{"compound": "TiS3", "system": "neutral Ti vacancy in a sheet, 32-atom cell", "method": "HSE06 hybrid DFT", "remark": "doubtful", "ionisation energy [eV]": 5.42}
{"compound": "ordered WS0.25Se1.75", "space_group": "Cm", "system": "two-dimensional crystal, 2L", "method": "HSE06@PBE", "remark": "doubtful", "ionisation energy [eV]": 4.98}
{"compound": "(11-20)-oriented Al3As4In2Sb surface", "space_group": "R3m", "system": "8.4 Å thick film", "method": "DFT-LDA", "ionisation energy [eV]": 5.22}
{"compound": "OTl2", "system": "two-dimensional crystal", "method": "r2SCANh+D4", "ionisation energy [eV]": 5.31}
{"compound": "ordered HfS0.75Se1.25", "system": "two-dimensional crystal", "method": "HSE06 hybrid DFT", "ionisation energy [eV]": 6.24}
{"compound": "GeHSi3", "system": "two-dimensional crystal", "method": "DFT (PBEsol)", "ionisation energy [eV]": 4.40}
{"compound": "(100)-oriented cristobalite-type AsBO4 surface", "space_group": "I-4", "system": "9.0 Å thick film", "method": "DFT (PBE)", "ionisation energy [eV]": 8.43}
{"compound": "(11-20)-oriented CdGeN2 surface", "space_group": "P3m1", "system": "4.9 Å thick film", "method": "DFT (PBEsol)", "ionisation energy [eV]": 5.37}
{"compound": "Hf2ZrSe4S2", "system": "sheet", "method": "HSE06@PBE", "ionisation energy [eV]": 6.07}
{"compound": "(11-20)-oriented ordered HgSe0.5Te0.5 surface", "space_group": "P3m1", "system": "11.2 Å thick film", "method": "HSE06 hybrid DFT", "ionisation energy [eV]": 5.53}
{"compound": "Sb2Se2Te", "space_group": "R3m", "system": "sheet, 3 layers", "method": "DFT-LDA", "remark": "doubtful", "ionisation energy [eV]": 4.62}
{"compound": "LiNbO3", "space_group": "C2/c", "system": "(001) surface, 14.7 Å film", "method": "r2SCAN meta-GGA", "ionisation energy [eV]": 6.46}
{"compound": "(110)-oriented AgBiO2 surface", "space_group": "Pmc2_1", "system": "10.6 Å thick film", "method": "DFT (PBEsol)", "ionisation energy [eV]": 4.34}
{"compound": "W2S3Se", "space_group": "Cm", "system": "sheet, 2 layers", "method": "r2SCAN+rVV10", "remark": "doubtful", "ionisation energy [eV]": 5.74}
{"compound": "ordered MoSe1.25S0.75", "system": "two-dimensional crystal", "method": "DFT (PBE)", "remark": "doubtful", "ionisation energy [eV]": 5.39}
{"compound": "(010)-oriented Cd3HgTe5Zn surface", "space_group": "Cm", "system": "9.1 Å thick film", "method": "DFT (PBE)", "ionisation energy [eV]": 5.15}
{"compound": "(110)-oriented thortveitite-type Ge2In2O7 surface", "system": "10.6 Å thick film", "method": "PBEsol+D3", "ionisation energy [eV]": 7.34}
{"compound": "α-cristobalite SiO2", "space_group": "P41212", "system": "(001) surface, 8.7 Å film", "method": "DFT (PBEsol)", "ionisation energy [eV]": 8.12, "expt.": "SiO2 (amorphous): ionisation energy = 9.4 eV"}
{"compound": "BrPPt", "space_group": "P3m1", "system": "two-dimensional crystal, 2L", "method": "rSCAN", "remark": "doubtful", "ionisation energy [eV]": 5.48}
{"compound": "(100)-oriented Cd3SSeTe surface", "space_group": "Imm2", "system": "6.6 Å thick film", "method": "DFT (PBE)", "ionisation energy [eV]": 5.37}
{"compound": "AlAs", "system": "thin (110)-oriented layer, film thickness ~8 Å", "method": "HSE06 hybrid DFT", "ionisation energy [eV]": 5.86}
{"compound": "Cl6CrTi", "space_group": "C2", "system": "two-dimensional crystal, layer number N = 1", "method": "rev-vdW-DF2", "ionisation energy [eV]": 5.43}
{"compound": "BiSbSTe2", "space_group": "C2/m", "system": "sheet, 2 layers", "method": "PBE+D3(BJ)", "ionisation energy [eV]": 4.89}
{"compound": "(11-20)-oriented AsGaInN surface", "space_group": "P3m1", "system": "7.4 Å thick film", "method": "RPBE", "ionisation energy [eV]": 4.60}
{"compound": "Br2NbSe2", "space_group": "P-1", "system": "two-dimensional crystal, layer number N = 1", "method": "DFT (PBEsol)", "ionisation energy [eV]": 5.25}
{"compound": "(11-20)-oriented ordered Mg0.5Cd0.5S surface", "space_group": "P3m1", "system": "8.1 Å thick film", "method": "DFT-LDA", "ionisation energy [eV]": 6.52}
{"compound": "(010)-oriented ordered Ge0.5Sn0.5O2 surface", "space_group": "Cmmm", "system": "10.0 Å thick film", "method": "DFT-LDA", "ionisation energy [eV]": 7.35}
{"compound": "(100)-oriented CuLaOSe surface", "space_group": "P4/nmm", "system": "6.1 Å thick film", "method": "PBE+D3", "ionisation energy [eV]": 3.28}
{"compound": "(010)-oriented Au2O3 surface", "space_group": "Fdd2", "system": "9.6 Å thick film", "method": "DFT (PBE)", "ionisation energy [eV]": 6.32}
{"compound": "ordered GaSe0.5S0.5", "space_group": "R3m", "system": "two-dimensional crystal, 2L", "method": "revPBE+D3(BJ)+SOC", "remark": "doubtful", "ionisation energy [eV]": 5.33}
{"compound": "(100)-oriented AlN3Sc2 surface", "space_group": "Cmc2_1", "system": "16.0 Å thick film", "method": "DFT (PBEsol)", "ionisation energy [eV]": 2.75}
{"compound": "HfSSe", "space_group": "P21/m", "system": "sheet, 1 layer", "method": "PBE+D3(BJ)", "ionisation energy [eV]": 5.77}